| compound | symmetry | case | method | remark | hole mass (harmonic mean over directions) [m_e] |
|---|---|---|---|---|---|
| scandium tantalate (ScTaO₄) | Cmmm | - | DFT-PBE | doubtful | 2.280 |
| WO3 | Pm-3m | - | revPBE | doubtful | 1.792 |
| Pb₃CdSe₂S₂ | R3̄m | 4:4 superlattice | DFT-PBE | - | 0.279 |
| β-Mg3As2 | P-3m1 | - | DFT-PBEsol | - | 0.165 |